LAK on r2SCAN geometries gives an In atom (bonded to 6 O; 3.90 Å from the defect) at an O vacancy holding one H (charge -1; as H on metal; the missing O was bonded to 1 Ga and 2 Zn; nearest metals Zn at 1.6 Å, Ga at 1.7 Å, Zn at 2.1 Å, Zn at 3.2 Å and Ga at 3.3 Å) in amorphous In-Ga-Zn oxide (In:Ga:Zn = 1:1:2) (remark: such values missed their lab check, which had only other elements; a learned potential made the glass; it may ionize in a larger cell; metals trap two of the electrons, and in HSE06 such forms are almost never as stable as charge +1; the sign means little, as η is near 1) a ¹¹⁵In C_Q of 132 MHz.
HSE gives N_O-H complex near the a-HfO2/a-In3GaZn2O8 interface (a-In3GaZn2O8 side of interface 1, d = 0.5 Å) (remark: one site in one model; includes a wider rearrangement of the stack; not checked against measurements) an Eb(H) at EF = EC of a-In3GaZn2O8 (vs. free H atom, Eb > 0 means bound) of 4.23 eV.
transition-state theory on HSE06-D3(BJ)//r2SCAN+rVV10 gives the reaction (O)2Ta(NMe2)3* + H2O → (O)2Ta(NMe2)2(OH)* + HNMe2 (co-reactant's ligand exchange; following O-H* + Ta(NMe2)5 → O-Ta(NMe2)4* + HNMe2 and then O-H* + O-Ta(NMe2)4* → (O)2Ta(NMe2)3* + HNMe2; the grafted Ta is bonded to two O of the surface) on SiO2 (amorphous, OH coverage 4.1 nm⁻²) (in-plane supercell area of 1.45 nm²) (remark: r2SCAN+rVV10 missed its lab check on barriers; a higher saddle may lie on the way; one patch of a glass that a learned potential made) a lg(r/s⁻¹) per vacant site for reaction from the gas phase at 100 °C and 1 Torr of 3.4, a lg(r/s⁻¹) per vacant site for reaction from the gas phase at 200 °C and 1 Torr of 3.1, a lg(r/s⁻¹) per vacant site for reaction from the gas phase at 300 °C and 1 Torr of 2.8, a lg(r/s⁻¹) per vacant site for reaction from the gas phase at 400 °C and 1 Torr of 2.7, a base-10 log of the elementary-step rate constant, in s⁻¹, from the adsorbed initial state at 100 °C of 4.8 and a base-10 log of the elementary-step rate constant, in s⁻¹, from the adsorbed initial state at 200 °C of 6.3.
rev-vdW-DF2//r2SCAN+rVV10 gives the etch step (*P)2(*PCl)GaCl → the surface without it + GaCl(g) (GaCl leaving; once the site has reacted with 1 Cl2) on bare GaP(110) (1.25 nm² cell) (remark: not checked against measurements) a ΔE_rxn including desorption of the products of 2.41 eV and an E_des of the gaseous product of 0.99 eV.
ωB97M-V/SMD//B3LYP-D4 predicts that the aqueous cleavage of the Si-Ge bond of SiH2-Ge on an edge of a ten-atom cage cut from silicon and capped with H, as on a (100) face, with Si elsewhere (a cluster model of SiGe) by F⁻ (microsolvated by 3 extra waters, 1 mol/L etchant, associative route) (remark: this method missed its lab check; the change with temperature is unreliable; ωB97M-V's barriers for Ge and SiGe are far above those from measured etch rates) has a ΔG‡ at 80 °C (maximum rise in G from the reactants or any prior minimum) of 96.6 kJ mol⁻¹ and a log₁₀(k_TST/s⁻¹) per bond (80 °C, [etchant] = 1 M) of -1.4.
r²SCAN gives a substitutional Mg impurity at the Hf site neighboring a substitutional Ti impurity at the Hf site in monoclinic HfO2 (charge -2, atom: O with 1 Ti at 1.80 Å, 1 Mg at 2.09 Å and 1 Hf at 2.14 Å, 1.8 Å from the defect) an O Bader charge q (ground state) of -1.20 e and a defect-induced change in the Bader charge on oxygen of 0.09 e.
r²SCAN gives oxygen vacancy near the a-HfO2/a-In2O3 interface (5.4 Å from interface 1 in a-HfO2, coordinated by 2 Hf, EF at the a-In2O3 VBM, chemical potential referenced to O2 molecules) (remark: one site in one model; not checked against measurements) a formation energy for a defect charge of +1 of 4.02 eV and a formation energy for a defect charge of 0 of 6.31 eV.
DD-RSH-CAM gives a substitutional Cu impurity at the Dy site in bixbyite Dy2O3 (site 8a, first coordination shell 6 × O, average site–O distance 2.28 Å) (remark: less sure for a partly filled d or f shell; the host's gap may be too wide; this method missed its lab check) a transition level ε(+1/0) measured from the VBM of 1.71 eV, a transition level ε(+1/0) measured down from the CBM of 5.01 eV, a transition level ε(0/−1) measured from the VBM of 2.10 eV, a transition level ε(0/−1) measured down from the CBM of 4.62 eV, a transition level ε(−1/−2) measured from the VBM of 5.65 eV and a transition level ε(−1/−2) measured down from the CBM of 1.07 eV.
r2SCAN-D4/SMD//B3LYP-D4 with 12 explicit outer waters gives the reaction [Pb(C6H4O2)(H2O)2](aq) ⇌ [Pb(C6H4O2)(OH)]⁻(aq) + H2O + H⁺(aq) (ligand, in any protonation state: catecholate) (remark: the same calculation in ωB97M-V/SMD missed its lab check; the method's mean absolute error on like measurements is 2.6 log units) a pKa (25 °C) of 8.4.
r²SCAN gives a substitutional Ga impurity at the Hf site neighboring a substitutional La impurity at the Zr site in hafnium zirconium oxide HfZrO4 (space group Pc) (polar o-phase, (001) planes stacked Hf/Zr/Hf/Zr, q = -2) a Bader effective charge of an individual O atom at a distance of 1.0 Å from the defect center of -1.31 e, a Bader effective charge of an individual O atom at a distance of 2.1 Å from the defect center of -1.31 e, a Bader effective charge of an individual O atom at a distance of 2.2 Å from the defect center of -1.32 e, a Bader effective charge of an individual O atom at a distance of 2.6 Å from the defect center of -1.34 e, a Bader effective charge of an individual O atom at a distance of 2.9 Å from the defect center of -1.29 e and a Bader effective charge of an individual O atom at a distance of 3.0 Å from the defect center of -1.34 e.
r2SCAN on r2SCAN+rVV10 geometries gives the reaction Si-O + HBr → Si-Br + H-O of one molecule with one Si-O bond in non-crystalline HfSiO4 (one 1.6 Å bond screened for low saddle-point and product energies, nearest neighbours 4 O for the attacked Si and 2 Si for the leaving O, whose bond angle is 130°) (remark: the same calculation in r2SCAN+rVV10 missed its lab check on reaction energies; a learned potential made the glass; the search is unsure in glasses with a metal; the attacked bond doesn't fully break) an energy of the product minus that of the free molecule plus the empty glass of -0.08 eV.
r2SCAN+rVV10 predicts that SiHMe3 adsorbed on bare bixbyite Y2O3(111) (coverage 0.52 per nm², reacted: split into SiC3H9 (on O) and H (on Y), 1 Si-H bond opened) (remark: not checked against measurements; other products may be lower) has a reactive adsorption energy from the gas (negative if exothermic) of -2.10 eV.
optB88-vdW on rev-vdW-DF2 geometries gives an ordered monolayer of the thiol C18H38S (R-SH → RS* + ½ H2, R = octadecyl) on bare θ-TaN(0001), ending in Ta (4.48 molecules/nm², 1 per cell) (remark: not checked against measurements; noisy by about 0.05 eV) a work function of the bare surface of 5.27 eV.
harmonic transition-state theory on optB88-vdW//rev-vdW-DF2 predicts that the reaction MoH2(EtCp)2* → MoH2(cyclo[C(CHCH3)CHCHCHCH])(EtCp)* + H* on Mo(110) (remark: the same calculation in rev-vdW-DF2 missed its lab check on barriers; an adsorbate's ring lies on the surface, and has nearly left its metal; it probably has a faster way to split) has a log10(k1/s⁻¹), forward step, T = 200 °C of 10.2, a log10(k1/s⁻¹), forward step, T = 300 °C of 10.7, a log10(k1/s⁻¹), forward step, T = 400 °C of 11.0 and a log₁₀(k_−1/s⁻¹), reverse step, per site with θ = 1 for each reacting adsorbate, T = 300 °C of 4.3.
ωB97M-V//ωB97X-D3(BJ) gives gaseous SePhCl (name: chloro(phenyl)selenium) a contribution of selenium 4p atomic orbitals to the molecular orbital that loses an electron on vertical ionization of 79 %, a contribution of chlorine 3p atomic orbitals to the molecular orbital that loses an electron on vertical ionization of 18 % and an RMS radius of the vertically ionized orbital of 1.6 angstrom.
transition-state theory on r2SCAN+rVV10 gives the reaction Hf-O + NH3 → Hf-NH2 + H-O of one molecule with one Hf-O bond in non-crystalline Hf2Si2O5N2 (for one 1.96 Å Hf–O bond selected for low product energy, attacked Hf coordinated by 6 O, leaving O by 2 Hf, Hf–O–Hf angle 147°) (remark: not checked against measurements; a learned potential made the glass; other bonds change too; the search is unsure in glasses with a metal; includes the molecule's move from another atom, where it may react more easily; the attacked bond doesn't fully break; no tunnelling or back reaction) a log10 of the first-order rate constant in s⁻¹ at 400 °C for a molecule adjacent to the bond of 3.6 and a log10 of the first-order rate constant in s⁻¹ at 900 °C for a molecule adjacent to the bond of 7.5.
r²SCAN predicts that Na on Mg's site next to interstitial H in MgO (space group Fm-3m) (charge 0, Cs symmetry, local vibrational mode: the 3rd highest of 3, a bend or wag of H across its bond to O) has a mode kinetic energy fraction on the defect H of 0.84, a fraction of the mode's kinetic energy on a Mg atom 2.00 Å from the defect's H atom (larger fraction of 2 such atoms) of 0.05, a squared amplitude of the normalised mass-weighted eigenvector on a Mg atom 2.00 Å from the defect H, smaller of 2 such values of 0.05 and an angle between ⟨110⟩ and the displacement of the defect H atom of 0 degrees.
r²SCAN gives an added oxygen atom in amorphous TaB2 (cell-averaged, highest barrier point of the easiest cell-spanning diffusion path) (remark: a learned potential made the glass) a r_min from O to the host of 1.75 angstrom and a coordination number of O of 3.3.
r²SCAN gives Cr diffusing interstitially in hafnium boride HfB2 (space group P6/mmm) a q_Bader(Cr) at the transition state of 0.10 e, a local magnetic moment on Cr in the transition state of 0.63 μB, a transition-state relaxation volume of 19.6 Å^3, a shortest Cr-B interatomic distance at the saddle point of 1.89 angstrom and a shortest Cr-Hf interatomic distance at the saddle point of 1.97 angstrom.
GGA-PBEsol gives Ca-doped polar orthorhombic Hf0.5Zr0.5O2 (Pca2₁) with Ca on 6.25% of cation sites and charge-compensating vacancies on 3.12% of O sites (ε = 0% (biaxial), (111) film, Hf15Zr15Ca2O62 SQS supercell, uniform P reversal, spacer and polar layers trading places) (remark: not checked against measurements) a ferroelectric switching barrier of 53.9 meV per formula unit, an energy difference between the reversed and initial states at fixed dopant positions of 44.1 meV per formula unit and a switched charge density along c divided by two (Ps) of 45.3 μC/cm2.
harmonic transition-state theory on r2SCAN+rVV10//rev-vdW-DF2 predicts that the loss of H from Ir(acac)(CO)2* to give Ir(CH3C(O)CC(CH3)O)(CO)2* and H* on Ir(211) precovered by Al at 4.4 per nm² (1.82 nm² cell, acac: acetylacetonate) (remark: the same calculation in rev-vdW-DF2 missed its lab check on clean surfaces' barriers; an adsorbed state may be short-lived; only an estimate, as no saddle converged; may be too fast, as any rise to the separated fragments isn't counted) has a log10(k1/s⁻¹), forward step, T = 200 °C of 11.4, a log10(k1/s⁻¹), forward step, T = 300 °C of 11.1 and a log10(k1/s⁻¹), forward step, T = 400 °C of 11.0.
rev-vdW-DF2 gives CH3CH2CH2* on Rh(100) (remark: this method missed its lab check) an E_f (vs. CH4(g), H2(g)) of 1.37 eV.
HSE06 on r2SCAN+rVV10 geometries predicts that (Be, Sn) co-doped layered hexagonal AlN with 25% Be and 25% Sn on the cation sites, layers held flat (unstressed, disorder represented by a single Al24Be12Sn12N48 quasirandom cell) (remark: this method missed its lab check) has a calculated bandgap energy (counting any defect levels) of 1.59 eV.
ωB97M-V/SMD//B3LYP-D4 predicts that the Si–H cleavage reaction of SiF3-H with NH2O⁻ in water (microsolvated by 3 extra waters, 1 mol/L etchant, associative route) (remark: this method missed its lab check; the change with temperature is unreliable) has a largest free energy barrier at 80 °C measured from the reactants or any preceding on- or off-pathway minimum of 51.1 kJ mol⁻¹ and a log₁₀(k_TST/s⁻¹) per bond (80 °C, [etchant] = 1 M) of 5.3.
harmonic transition-state theory on rev-vdW-DF2 gives the reaction Ru(cymene)(tmm)* → Ru(tmm)* + cymene* on Ru(0001) precovered with 5.0 H per nm² (1.59 nm² cell, cymene: p-cymene, tmm: trimethylenemethane) (remark: this method missed its lab check on clean surfaces' barriers; the search may have missed a lower arrangement of the layer; the saddle is mainly another motion than the bond's breaking; may be too fast, as any rise to the separated fragments isn't counted) a log10(k1/s⁻¹), forward step, T = 200 °C of 3.6, a log10(k1/s⁻¹), forward step, T = 300 °C of 5.2 and a log10(k1/s⁻¹), forward step, T = 400 °C of 6.3.
HISS gives O_i in a-Ga-Zn-O (Ga:Zn = 5:1) (EF − E_CBM = 0, Δμ = 0 with respect to ½O2) (remark: a learned potential made the glass; not checked against measurements, and a related check on crystals missed) a formation energy standard deviation among defect sites, charge 0 of 0.29 eV and a formation energy standard deviation among defect sites, charge -2 of 0.41 eV.
DD-PBE0 on HSE06 geometries predicts that a substitutional Sc impurity at the Zr site neighboring an O vacancy in monoclinic ZrO2 (charge 0, spin 1/2, on the O site with 3 Zr at a mean 2.09 Å, about C1 symmetry, nucleus: Zr with 7 O at 2.06 to 2.27 Å, 3.4 Å from the atom with the most spin) (remark: hardly checked against measurements for such a metal; much of the isotropic part may be the PAW potential's error; the isotropic part is numerically unsure by about 3 MHz; the orbital term is left out, and may be large; the isotropic part lacks core polarization) has an isotropic hyperfine parameter a for zirconium-91 of -8.60 MHz.
PBEsol ΔSCF on r2SCAN+rVV10 geometries gives a Cl atom (in BCl2; bonded to B; accepting 2 H bonds from N; one of 2 alike) of the adsorbed product of the step N-H* + BCl3 → N-BCl2* + HCl on TiN(111), with a full layer of NH in the places of the next N (coverage 1.08 per nm²) (remark: its lab check passed, but had no case like this; an idealized termination; the product may have lower forms; the hole is probably overscreened in this small cell) a BE(Cl 2p3/2) relative to the Fermi edge with single-line experimental calibration of 200.17 eV.
harmonic transition-state theory on rev-vdW-DF2 gives the dissociation of adsorbed CH3NH into adsorbed CH2NH and H on Pt(111) (remark: this method missed its lab check on barriers) a log10(k1/s⁻¹), forward step, T = 200 °C of 8.0, a log10(k1/s⁻¹), forward step, T = 300 °C of 8.9, a log10(k1/s⁻¹), forward step, T = 400 °C of 9.6 and a log₁₀(k_−1/s⁻¹), reverse step, per site with θ = 1 for each reacting adsorbate, T = 300 °C of 6.2.
HSE06 (partly with r2SCAN force constants) + T-matrix and Boltzmann transport gives interstitial Ni in β-Ga2O3 (space group C2/m) (charge +2, 2 unpaired electrons, no free-carrier scattering, 1e20 defects/cm³) (remark: the same calculation in r2SCAN missed its lab check on dopants that give free carriers; the defect's scattering is probably a little low; leaves out scattering by the defect's spin or reorientation) a mean phonon scattering rate at 1.5 THz due solely to defect-induced IFC changes of 5.8 ns⁻¹, a mean phonon scattering rate at 2 THz due solely to defect-induced IFC changes of 23 ns⁻¹, a mean phonon scattering rate at 3 THz due solely to defect-induced IFC changes of 130 ns⁻¹, a mean phonon scattering rate at 4 THz due solely to defect-induced IFC changes of 160 ns⁻¹ and a mean phonon scattering rate at 6 THz due solely to defect-induced IFC changes of 160 ns⁻¹.
LAK on r2SCAN geometries gives an H atom (neighbours Zn at 1.70 Å (which has 4 O), Zn at 1.86 Å (4 O); nearest O at 2.69 and 2.71 Å) at an O vacancy holding one H (charge 0; as H on metal; the missing O was bonded to 1 In, 1 Ga and 2 Zn; nearest metals Zn at 2.0 Å, Zn at 2.0 Å, Ga at 2.5 Å, In at 2.6 Å and Ga at 3.3 Å) in amorphous InGaZnO4 (a-InGaZnO4) (remark: a learned potential made the glass; this form is never the stable one in HSE06) an atomic s spin population ρs in the PAW sphere of 0.002 electrons.
rev-vdW-DF2 predicts that an ordered monolayer of the phosphonic acid C4H11O3P (R-PO(OH)2 → RPO3H* + H*, R = butyl, H* on a surface anion) on uncoated GaN(10-10) substrate (remark: this kind of calculation missed its lab check; at one density or more, protons moved, so the layer isn't quite the equation's product) has a grafting density giving the lowest per-molecule energy (of 2.43, 3.04 and 4.06) of 3.04 molecules/nm².